Relaxed structures from a DFT study of interstitial Mn at the Lomer edge dislocation in Si (Fd-3m)

They can include metastable forms and reference structures, such as a clean host or a free molecule. Learned potentials proposed many of the starting structures, and made any amorphous part.

The defect in the dipole's cell (MnSi560, charge +2, net moment 3.3 μB), relaxed in r2SCAN:
561
Lattice="19.118 -19.3038 -1.9265 19.1181 19.3038 1.9234 0 0 15.3992" pbc="T T T"
Si 19.201 -17.251 0
Si 21.216 -15.868 -0.001
Si 17.393 -15.84 -0.001
Si 15.894 -11.681 -0.002
Si 19.627 -11.741 -0.002
Si 23.464 -11.741 0
Si 12.126 -11.557 -0.002
Si 25.445 -10.382 0.001
Si 10.195 -10.291 -0.001
Si 14.051 -10.293 -0.002
Si 17.783 -10.319 -0.002
Si 21.55 -10.348 -0.001
Si 8.27 -6.472 0
Si 12.112 -6.472 -0.001
Si 15.823 -6.31 -0.002
Si 19.526 -6.196 -0.002
Si 23.391 -6.173 -0.008
Si 27.358 -6.098 0.009
Si 31.286 -6.048 -0.006
Si 10.192 -5.237 0
Si 6.488 -5.022 0.001
Si 13.897 -5.021 -0.001
Si 17.577 -4.813 -0.001
Si 21.392 -4.806 0.002
Si 25.266 -4.718 0.004
Si 33.344 -4.744 0.002
Si 29.346 -4.554 0.01
Si 9 -1.244 0
Si 11.38 -1.244 0
Si 5.411 -0.765 0.001
Si 14.968 -0.764 -0.001
Si 1.543 -0.71 0.001
Si 18.839 -0.707 0
Si 35.91 -0.667 -0.001
Si 22.706 -0.646 0.016
Si 26.654 -0.546 0.005
Si 31.976 -0.528 0.014
Si 18.85 -18.594 1.924
Si 17.581 -14.486 1.924
Si 21.394 -14.499 1.924
Si 19.532 -13.108 1.924
Si 23.394 -13.14 1.925
Si 15.827 -12.993 1.923
Si 10.192 -9.011 1.924
Si 14.048 -9.01 1.923
Si 17.781 -8.984 1.923
Si 21.549 -8.955 1.922
Si 25.438 -8.942 1.921
Si 29.321 -8.933 1.921
Si 8.261 -7.746 1.925
Si 12.126 -7.746 1.924
Si 15.894 -7.622 1.924
Si 19.625 -7.561 1.924
Si 23.467 -7.568 1.925
Si 10.19 -3.992 1.925
Si 6.582 -3.721 1.925
Si 13.799 -3.721 1.924
Si 17.381 -3.457 1.923
Si 21.21 -3.433 1.924
Si 25.162 -3.322 1.929
Si 33.468 -3.343 1.925
Si 29.315 -3.09 1.928
Si 8.502 -2.476 1.925
Si 11.879 -2.476 1.925
Si 4.985 -2.097 1.925
Si 15.396 -2.095 1.924
Si 19.194 -2.05 1.924
Si 23.049 -2.014 1.928
Si 35.573 -2.02 1.923
Si 27.061 -1.889 1.927
Si 31.578 -1.891 1.927
Si 7.938 1.894 1.925
Si 12.444 1.895 1.925
Si 3.939 2.02 1.925
Si 16.445 2.021 1.925
Si 20.3 2.06 1.928
Si 24.103 2.102 1.926
Si 34.526 2.104 1.925
Si 27.623 2.474 1.92
Si 31.002 2.478 1.922
Si 10.191 3.109 1.925
Si 6.043 3.341 1.925
Si 14.34 3.341 1.926
Si 18.285 3.44 1.926
Si 22.117 3.462 1.925
Si 25.705 3.723 1.922
Si 32.924 3.723 1.921
Si 29.312 3.991 1.92
Si 8.258 7.476 1.925
Si 12.136 7.474 1.927
Si 16.038 7.568 1.925
Si 19.878 7.562 1.925
Si 23.611 7.623 1.923
Si 27.379 7.747 1.922
Si 10.198 8.913 1.928
Si 14.058 8.93 1.926
Si 17.955 8.955 1.925
Si 21.722 8.984 1.924
Si 25.456 9.011 1.923
Si 23.68 12.994 1.924
Si 16.116 13.132 1.926
Si 19.977 13.107 1.925
Si 18.114 14.497 1.925
Si 21.927 14.488 1.924
Si 27.373 -7.502 1.96
Si 19.2 -17.251 3.849
Si 21.215 -15.868 3.849
Si 17.392 -15.842 3.848
Si 15.894 -11.681 3.848
Si 19.629 -11.739 3.847
Si 23.467 -11.734 3.848
Si 12.125 -11.558 3.848
Si 10.195 -10.291 3.849
Si 14.051 -10.294 3.848
Si 17.783 -10.319 3.848
Si 21.551 -10.345 3.848
Si 8.27 -6.472 3.849
Si 12.111 -6.472 3.849
Si 15.822 -6.309 3.848
Si 19.527 -6.193 3.848
Si 23.393 -6.164 3.848
Si 31.278 -6.033 3.848
Si 10.192 -5.237 3.85
Si 13.896 -5.021 3.849
Si 17.576 -4.813 3.848
Si 21.392 -4.804 3.849
Si 25.282 -4.735 3.848
Si 33.341 -4.741 3.849
Si 29.318 -4.567 3.848
Si 9 -1.244 3.85
Si 14.97 -0.764 3.848
Si 18.842 -0.707 3.848
Si 35.907 -0.667 3.848
Si 7.543 0.545 3.85
Si 12.838 0.546 3.85
Si 16.78 0.669 3.85
Si 20.654 0.715 3.85
Si 24.53 0.769 3.849
Si 34.101 0.769 3.847
Si 28.125 1.247 3.847
Si 30.506 1.246 3.847
Si 6.169 4.738 3.85
Si 21.925 4.817 3.85
Si 25.608 5.023 3.847
Si 33.018 5.023 3.846
Si 29.312 5.237 3.845
Si 23.682 6.311 3.848
Si 27.393 6.473 3.847
Si 31.234 6.472 3.846
Si 17.957 10.345 3.85
Si 21.723 10.319 3.849
Si 25.454 10.294 3.848
Si 14.061 10.367 3.85
Si 19.878 11.741 3.85
Si 23.611 11.682 3.849
Si 22.119 15.844 3.849
Si 18.295 15.867 3.85
Si 20.309 17.251 3.849
Si 25.449 -10.372 3.851
Si 27.35 -6.019 3.857
Si 6.488 -5.022 3.85
Si 11.381 -1.244 3.85
Si 5.411 -0.765 3.85
Si 1.542 -0.71 3.85
Si 22.716 -0.659 3.85
Si 26.663 -0.538 3.85
Si 31.967 -0.539 3.85
Si 3.603 0.668 3.85
Si 10.193 4.569 3.85
Si 14.217 4.738 3.851
Si 18.107 4.809 3.851
Si 8.231 6.032 3.851
Si 12.156 6.03 3.852
Si 16.107 6.167 3.851
Si 19.974 6.195 3.85
Si 16.039 11.732 3.851
Si 12.135 11.818 3.853
Si 18.85 -18.594 5.773
Si 17.582 -14.485 5.772
Si 21.395 -14.497 5.773
Si 19.533 -13.106 5.772
Si 23.396 -13.136 5.773
Si 15.827 -12.993 5.773
Si 10.192 -9.011 5.773
Si 14.048 -9.01 5.773
Si 17.782 -8.983 5.772
Si 21.55 -8.954 5.772
Si 25.447 -8.932 5.772
Si 29.314 -8.925 5.772
Si 8.261 -7.746 5.775
Si 12.126 -7.746 5.774
Si 15.894 -7.621 5.773
Si 19.626 -7.56 5.772
Si 23.468 -7.568 5.772
Si 27.376 -7.484 5.773
Si 10.19 -3.992 5.774
Si 6.582 -3.722 5.775
Si 13.799 -3.721 5.773
Si 17.381 -3.457 5.772
Si 21.21 -3.432 5.772
Si 25.158 -3.332 5.772
Si 33.467 -3.341 5.772
Si 29.318 -3.1 5.772
Si 8.502 -2.477 5.774
Si 11.878 -2.476 5.775
Si 4.985 -2.097 5.775
Si 15.397 -2.095 5.773
Si 19.195 -2.05 5.773
Si 23.051 -2.015 5.772
Si 35.571 -2.02 5.772
Si 27.058 -1.891 5.772
Si 31.574 -1.892 5.772
Si 7.938 1.894 5.775
Si 12.445 1.895 5.774
Si 3.938 2.02 5.775
Si 16.446 2.021 5.774
Si 20.303 2.057 5.773
Si 24.104 2.101 5.772
Si 34.524 2.101 5.771
Si 27.625 2.48 5.771
Si 31.004 2.479 5.772
Si 10.191 3.109 5.775
Si 6.043 3.342 5.775
Si 14.341 3.341 5.776
Si 18.288 3.438 5.775
Si 22.118 3.461 5.774
Si 25.704 3.724 5.772
Si 32.925 3.723 5.771
Si 29.315 3.994 5.771
Si 8.257 7.481 5.774
Si 12.132 7.482 5.774
Si 16.036 7.57 5.775
Si 19.877 7.562 5.774
Si 23.611 7.623 5.773
Si 27.379 7.747 5.772
Si 10.193 8.924 5.777
Si 14.056 8.934 5.775
Si 17.954 8.956 5.775
Si 21.722 8.984 5.774
Si 25.457 9.011 5.773
Si 23.679 12.994 5.774
Si 16.114 13.135 5.775
Si 19.977 13.108 5.774
Si 18.113 14.497 5.774
Si 21.927 14.488 5.774
Si 19.201 -17.25 7.697
Si 21.216 -15.868 7.697
Si 17.394 -15.84 7.696
Si 15.895 -11.681 7.698
Si 19.629 -11.739 7.698
Si 23.467 -11.734 7.698
Si 12.126 -11.557 7.698
Si 25.449 -10.372 7.694
Si 10.195 -10.291 7.699
Si 14.052 -10.293 7.698
Si 17.784 -10.319 7.697
Si 21.552 -10.345 7.697
Si 8.27 -6.472 7.699
Si 12.111 -6.472 7.698
Si 15.822 -6.309 7.697
Si 19.527 -6.193 7.696
Si 23.393 -6.163 7.696
Si 27.35 -6.019 7.688
Si 31.278 -6.033 7.697
Si 10.192 -5.237 7.699
Si 6.488 -5.022 7.7
Si 13.896 -5.021 7.698
Si 17.576 -4.813 7.697
Si 21.392 -4.804 7.695
Si 25.283 -4.735 7.696
Si 33.341 -4.74 7.696
Si 29.318 -4.567 7.696
Si 9 -1.244 7.699
Si 11.38 -1.244 7.7
Si 5.411 -0.766 7.7
Si 14.97 -0.764 7.698
Si 1.542 -0.71 7.699
Si 18.843 -0.707 7.697
Si 22.716 -0.659 7.694
Si 35.907 -0.667 7.696
Si 26.663 -0.538 7.693
Si 31.967 -0.539 7.694
Si 7.543 0.545 7.699
Si 12.838 0.545 7.699
Si 3.603 0.668 7.7
Si 16.781 0.668 7.699
Si 20.654 0.715 7.697
Si 24.53 0.769 7.697
Si 34.102 0.769 7.695
Si 28.125 1.247 7.695
Si 30.506 1.246 7.697
Si 10.193 4.571 7.699
Si 6.169 4.74 7.699
Si 14.216 4.74 7.699
Si 18.107 4.809 7.698
Si 21.925 4.817 7.698
Si 25.608 5.024 7.697
Si 33.018 5.024 7.696
Si 29.312 5.237 7.698
Si 8.231 6.033 7.699
Si 12.153 6.035 7.699
Si 16.106 6.168 7.699
Si 19.974 6.195 7.699
Si 23.682 6.311 7.698
Si 27.394 6.473 7.697
Si 31.234 6.472 7.697
Si 17.956 10.347 7.699
Si 21.722 10.32 7.699
Si 25.454 10.294 7.698
Si 14.059 10.37 7.699
Si 16.038 11.733 7.699
Si 19.878 11.741 7.699
Si 23.611 11.682 7.699
Si 12.132 11.822 7.699
Si 22.118 15.844 7.699
Si 18.294 15.867 7.699
Si 20.309 17.251 7.698
Si 18.853 -18.592 9.622
Si 17.582 -14.485 9.622
Si 21.394 -14.499 9.621
Si 19.533 -13.107 9.622
Si 23.394 -13.14 9.62
Si 15.828 -12.993 9.622
Si 10.192 -9.011 9.623
Si 14.049 -9.01 9.623
Si 17.782 -8.984 9.622
Si 21.549 -8.954 9.623
Si 25.439 -8.941 9.624
Si 29.321 -8.933 9.624
Si 8.261 -7.746 9.624
Si 12.126 -7.746 9.624
Si 15.894 -7.621 9.622
Si 19.626 -7.561 9.621
Si 23.468 -7.567 9.62
Si 27.373 -7.501 9.585
Si 10.19 -3.992 9.624
Si 6.582 -3.722 9.625
Si 13.799 -3.721 9.623
Si 17.381 -3.457 9.621
Si 21.21 -3.433 9.619
Si 25.163 -3.322 9.614
Si 33.469 -3.343 9.62
Si 29.315 -3.09 9.615
Si 8.502 -2.477 9.624
Si 11.879 -2.476 9.624
Si 4.985 -2.097 9.625
Si 15.396 -2.095 9.623
Si 19.194 -2.05 9.622
Si 23.049 -2.014 9.616
Si 35.573 -2.02 9.62
Si 27.061 -1.888 9.617
Si 31.578 -1.891 9.616
Si 7.938 1.894 9.624
Si 12.444 1.895 9.623
Si 3.939 2.02 9.624
Si 16.445 2.021 9.622
Si 20.3 2.061 9.618
Si 24.103 2.102 9.619
Si 34.527 2.104 9.617
Si 27.624 2.474 9.622
Si 31.003 2.479 9.621
Si 10.191 3.109 9.623
Si 6.043 3.342 9.623
Si 14.34 3.341 9.623
Si 18.285 3.44 9.623
Si 22.117 3.462 9.623
Si 25.705 3.723 9.622
Si 32.925 3.723 9.621
Si 29.312 3.991 9.623
Si 8.257 7.481 9.624
Si 12.132 7.482 9.624
Si 16.036 7.57 9.624
Si 19.877 7.562 9.624
Si 23.611 7.623 9.623
Si 27.379 7.748 9.622
Si 10.193 8.924 9.621
Si 14.056 8.934 9.623
Si 17.954 8.956 9.624
Si 21.722 8.984 9.624
Si 25.456 9.011 9.623
Si 23.679 12.994 9.623
Si 16.113 13.135 9.623
Si 19.977 13.108 9.624
Si 18.113 14.497 9.623
Si 21.927 14.488 9.624
Si 19.201 -17.251 11.548
Si 21.216 -15.868 11.547
Si 17.394 -15.84 11.547
Si 15.895 -11.681 11.547
Si 19.628 -11.741 11.547
Si 23.464 -11.741 11.545
Si 12.126 -11.557 11.547
Si 25.446 -10.382 11.544
Si 10.195 -10.291 11.549
Si 14.051 -10.293 11.548
Si 17.784 -10.319 11.547
Si 21.551 -10.348 11.546
Si 8.27 -6.472 11.549
Si 12.112 -6.472 11.548
Si 15.823 -6.309 11.547
Si 19.527 -6.195 11.546
Si 27.358 -6.096 11.537
Si 10.192 -5.237 11.549
Si 6.488 -5.022 11.55
Si 13.897 -5.021 11.548
Si 17.577 -4.812 11.546
Si 21.392 -4.806 11.542
Si 25.266 -4.718 11.54
Si 33.344 -4.743 11.542
Si 29.345 -4.554 11.534
Si 9 -1.244 11.549
Si 11.38 -1.244 11.549
Si 5.411 -0.765 11.55
Si 14.968 -0.764 11.547
Si 1.543 -0.71 11.549
Si 18.839 -0.707 11.545
Si 35.91 -0.667 11.544
Si 22.706 -0.646 11.527
Si 26.655 -0.546 11.539
Si 31.977 -0.528 11.529
Si 7.544 0.546 11.549
Si 12.837 0.546 11.549
Si 3.604 0.668 11.549
Si 16.778 0.67 11.548
Si 20.644 0.722 11.544
Si 24.526 0.773 11.546
Si 34.111 0.775 11.543
Si 28.12 1.241 11.549
Si 30.504 1.247 11.548
Si 10.193 4.57 11.548
Si 6.169 4.738 11.548
Si 14.217 4.738 11.548
Si 18.108 4.808 11.548
Si 21.925 4.817 11.547
Si 25.608 5.024 11.546
Si 33.018 5.024 11.546
Si 29.313 5.238 11.546
Si 8.231 6.032 11.548
Si 12.156 6.03 11.546
Si 16.107 6.167 11.548
Si 19.974 6.195 11.549
Si 23.681 6.311 11.548
Si 27.393 6.474 11.547
Si 31.235 6.473 11.546
Si 17.957 10.345 11.549
Si 21.722 10.32 11.548
Si 25.454 10.294 11.548
Si 14.061 10.367 11.548
Si 16.039 11.732 11.547
Si 19.878 11.741 11.548
Si 23.611 11.682 11.548
Si 12.134 11.819 11.544
Si 22.119 15.844 11.548
Si 18.295 15.867 11.548
Si 20.309 17.251 11.548
Si 23.391 -6.173 11.552
Si 31.287 -6.048 11.55
Si 18.853 -18.592 13.473
Si 17.581 -14.486 13.473
Si 21.394 -14.499 13.473
Si 19.532 -13.108 13.472
Si 23.395 -13.14 13.472
Si 15.827 -12.993 13.472
Si 10.192 -9.011 13.473
Si 14.049 -9.01 13.472
Si 17.782 -8.984 13.472
Si 21.546 -8.96 13.472
Si 25.431 -8.959 13.472
Si 29.339 -8.954 13.472
Si 8.261 -7.746 13.474
Si 12.126 -7.746 13.473
Si 15.894 -7.621 13.473
Si 19.626 -7.561 13.472
Si 23.466 -7.578 13.472
Si 27.384 -7.564 13.472
Mn 27.297 -4.557 13.476
Si 10.19 -3.992 13.474
Si 6.582 -3.722 13.475
Si 13.798 -3.722 13.473
Si 17.377 -3.459 13.472
Si 21.19 -3.446 13.471
Si 33.492 -3.357 13.472
Si 25.06 -3.296 13.472
Si 29.408 -3.069 13.471
Si 8.503 -2.476 13.474
Si 11.878 -2.476 13.474
Si 4.986 -2.097 13.475
Si 15.394 -2.094 13.473
Si 19.185 -2.046 13.472
Si 22.98 -1.973 13.472
Si 35.584 -2.017 13.471
Si 27.05 -1.892 13.472
Si 31.648 -1.861 13.471
Si 7.938 1.894 13.474
Si 12.444 1.895 13.474
Si 3.939 2.02 13.474
Si 16.445 2.021 13.473
Si 20.301 2.06 13.472
Si 24.102 2.103 13.472
Si 34.526 2.104 13.471
Si 27.624 2.477 13.47
Si 31.003 2.479 13.472
Si 10.191 3.109 13.473
Si 6.043 3.341 13.473
Si 14.34 3.342 13.474
Si 18.286 3.44 13.474
Si 22.117 3.463 13.474
Si 25.704 3.724 13.472
Si 32.925 3.724 13.471
Si 29.314 3.993 13.471
Si 8.258 7.476 13.474
Si 12.136 7.474 13.471
Si 16.038 7.568 13.474
Si 19.878 7.562 13.474
Si 23.611 7.623 13.473
Si 27.379 7.748 13.472
Si 10.199 8.913 13.47
Si 14.058 8.931 13.472
Si 17.955 8.955 13.474
Si 21.722 8.984 13.474
Si 25.456 9.011 13.473
Si 23.679 12.994 13.473
Si 16.116 13.132 13.473
Si 19.977 13.108 13.473
Si 18.114 14.497 13.473
Si 21.927 14.488 13.473
Si 7.544 0.545 15.399
Si 12.837 0.546 15.399
Si 3.604 0.668 15.4
Si 16.778 0.67 15.399
Si 20.644 0.723 15.401
Si 24.526 0.773 15.398
Si 34.11 0.774 15.398
Si 28.12 1.241 15.392
Si 30.504 1.246 15.395
Si 10.194 4.568 15.399
Si 6.169 4.737 15.399
Si 14.217 4.738 15.399
Si 18.108 4.808 15.399
Si 21.925 4.817 15.399
Si 25.608 5.024 15.397
Si 33.018 5.024 15.396
Si 29.313 5.238 15.396
Si 8.231 6.03 15.399
Si 12.155 6.03 15.399
Si 16.107 6.167 15.399
Si 19.974 6.195 15.399
Si 23.681 6.311 15.398
Si 27.393 6.474 15.396
Si 31.235 6.473 15.396
Si 17.958 10.345 15.399
Si 21.723 10.32 15.399
Si 25.454 10.294 15.398
Si 14.066 10.362 15.399
Si 16.041 11.732 15.399
Si 19.879 11.741 15.399
Si 23.611 11.682 15.398
Si 12.14 11.81 15.398
Si 22.121 15.843 15.399
Si 18.3 15.865 15.399
Si 20.312 17.252 15.398
